First-principles data

When a Si atom (in C2H7Si; bonded to H and 2 C, and to N of the surface) of reacted SiHMe3 (split into C2H7Si (on N and Si) and CH3 (on Si)) on bare (0001) face of beta-Si3N4 (coverage = 0.67/nm2) is calculated with r2SCAN ΔSCF on r2SCAN+rVV10 geometries (remark: its lab check passed, but had no case like this; the surface is metastable, as it has a lower form; other products may be lower), the BE(Si 2p3/2) relative to E_vac of the surface prior to adsorption (single-line experimental calibration) is 107.28 eV, the XPS chemical shift of Si 2p3/2 from the substrate component is 0.47 eV, the Si 2p3/2 XPS shift due to initial-state effects, measured from the substrate's own peak is 0.42 eV and the final-state contribution to the Si 2p3/2 core-level shift relative to the substrate peak is 0.05 eV.

We ran RPBE//rev-vdW-DF2 on RhCl(PF3)2(a) → Rh(PF3)2(a) + Cl(a) on the Rh(211) surface with a preadsorbed silicon density of 4.5 atoms/nm² (lateral cell area: 1.78 nm²) (remark: a bond is so stretched that an adsorbate may be little more than its pieces; it may split as it lands; the barrier may be far too high, as the path may not begin at the reactant's lowest pose; the barrier may be far too high, as the top wasn't joined to the reactant; no saddle, as the path falls straight to the products) and found that its proposed-path barrier height above the adsorbed initial state is 0.34 eV.

We ran r2SCAN meta-GGA on tellurium-doped P6₃mc InN with 1.39% substitution on the nitrogen sublattice (4.5×10²⁰ dopant atoms/cm³) (neutral dopants in a periodic supercell, undoped r2SCAN lattice parameters, without SOC) (remark: not checked against measurements) and found that its number of delocalised electrons contributed per dopant is 1.

We ran r2SCAN meta-GGA on Co_Ge at the perfect screw dislocation in Ge (Fd-3m) (Burgers vector 1/2⟨110⟩, line along ⟨110⟩, core structure: glide set, reconstructed with a double period, one defect per 16.1 Å of line) (remark: not checked against measurements) and found that its charge transition level ε(0/-1) in the bulk, relative to the VBM is 0.12 eV and its charge transition level ε(-1/-2) in the bulk, relative to the VBM is 0.24 eV.